Simulation summary

Experiment gives CdSe (P63mc) an electron affinity of 4.95 eV (approximate value). Calculations on the (110) surface plane of zinc blende CdSe in F4̄3m (12.9 Å thin film) with BLYP+D3(BJ) yield an electron affinity of 4.22 eV.
Calculations on the (11-20) surface of In2GaAlP4 in P3m1 (4.0 Å film) with PBE yield an electron affinity of 3.68 eV.